DFT results

Task: estimate the r²SCAN+rVV10 result for a Pb(111)/MnP-type NiSi(011) stack.
Answer: interface separation energy 1.44 J/m^2, adhesion work (no more than twice the surface energy of the metal) 0.93 J/m^2, contact angle θ 0 degrees and equilibrium interface separation deq 2.02 Å